AcCl3 (space group P63/m), on the lattice of AcBr3 | GGA-PBEsol (remark: without LO-TO splitting) | highest zone-center phonon 212 cm-1
PtNi3Ga4 (space group R3) | DFT-LDA (remark: doubtful: it includes the strain energy of another functional's geometry) | formation energy -0.48 eV/atom